Computed values

According to PET-OMat-S (machine-learned potential), Ni3Cu3Pt4Ir4 (space group P1) has a bulk modulus K of 223 GPa.
According to r²SCAN, a neutral Hg vacancy (next to 3 Se and 1 Te) in Cd4Hg2Se5Te (space group Cm) (36-atom cell) has a mean outward displacement of first-shell atoms from the defect site of -0.236 Å and a largest displacement magnitude among host-lattice atoms of 0.423 Å.